TiP (#194); r2SCAN+rVV10; formation energy -1.3 eV/atom [experimental value: TiP (hexagonal, P63/mmc): formation enthalpy = -1.47 eV/atom (298 K)]
Pd2NiO5 (#2); r2SCAN+U; formation energy -0.7 eV/atom
ZrInN (#156); DFT (r2SCAN); formation energy -1.1 eV/atom
Co4NiIr5 (P2/c); DFT (r2SCAN); formation energy 0.0 eV/atom
CsCe(BO3)(CO3) (Cc); r2SCAN+rVV10; formation energy -2.6 eV/atom
Ni2Sr3LiN3 (#66); DFT (r2SCAN); formation energy -0.6 eV/atom
BiYO (#129); r2SCAN+rVV10; formation energy -2.5 eV/atom
Ga2CoSe3 (#166); r2SCAN+rVV10; formation energy -0.5 eV/atom
IrMo3Te5 (C2/m); r2SCAN+rVV10; formation energy -0.2 eV/atom
AlInBeSiS6 (#144); DFT (r2SCAN); formation energy -0.9 eV/atom
Au2Sr3O4 (#14); DFT (r2SCAN); formation energy -2.0 eV/atom
Lu2Ge2O7 (P41212); DFT (r2SCAN); formation energy -2.8 eV/atom
InGeSb (#31); r2SCAN+rVV10; formation energy -0.1 eV/atom
NbZrSi2 (#26); DFT (r2SCAN); formation energy -0.8 eV/atom
Ta4Hf2CaNaO12 (#47); r2SCANh; formation energy -3.1 eV/atom
Fe23O32 (#12); r2SCAN+U; formation energy -1.7 eV/atom